crystal, space group, case, method, remark, isotropic hyperfine parameter a for ²⁷Al [MHz], ²⁷Al dipolar hyperfine coupling b (A∥ = a_iso + 2b) [MHz]
wurtzite AlN, P63mc, "Si on Al's site next to a vacancy of N, charge +1, spin 1/2, about Cs symmetry, nucleus: Al with 4 N at 1.88 to 1.90 Å, 6.3 Å from the atom with the most spin, mean of 2 alike", r2SCAN on HSE06 geometries, the isotropic part lacks core polarization, 13.1, 1.32
alpha-aluminum oxide, "R-3c, no. 167", "Zr_Al-C_Al complex, charge +1, spin 1/2, about C3 symmetry, nucleus: Al with 6 O at 1.84 to 1.96 Å, 2.96 Å from the atom with the most spin, mean of 3 alike", DFT-HSE06, this charge is never the stable one; the isotropic part lacks core polarization, 5.46, 0.94